formula & space group & theory & result \\
\hline
rhombohedral Hf-V-Pt compound Hf$_{2}$V$_{3}$Pt & R$\bar{3}$m & DFT (r2SCAN) & density of states at the Fermi energy including spin-orbit interaction 0.82 per eV per atom; cohesion energy calculated with SO coupling 5.67 eV atom⁻¹ \\
Pu2Rh3As & R-3m & DFT (r2SCAN) & ⟨q$_{Bader}$⟩(Pu) 1.17 e; ⟨q$_{Bader}$⟩(Rh) -0.66 e; ⟨q$_{Bader}$⟩(As) -0.37 e \\
SrZrN2 & P4/nmm & DFT (r2SCAN) & volume 17.0 Å³/atom \\
rhombohedral rubidium lanthanum hafnium sulfide Rb$_{3}$La$_{3}$HfS$_{8}$ & R$\bar{3}$m & r2SCAN+rVV10 shifted to the HSE06 gap & long-wavelength index of refraction 2.16; optical permittivity ε$_{opt}$ 4.67; RI at 589 nm 2.28; optical birefringence (λ → ∞) 0.151; birefringence value (Δn) at λ = 589 nm 0.194; Abbe number V$_{d}$ 12 \\